SrBeSi [P-6m2], compare: mixture
functional: BEEF-vdW against the same mixture
energy in BEEF-vdW above the mixture of its competing phases: 54 meV per atom

Y3Au2 [P4/mbm], compare: mixture
functional: BEEF-vdW against the same mixture
energy in BEEF-vdW above the mixture of its competing phases: 22 meV per atom

Ca2InS3 [I4/mmm], compare: mixture
functional: BEEF-vdW against the same mixture
energy in BEEF-vdW above the mixture of its competing phases: 52 meV per atom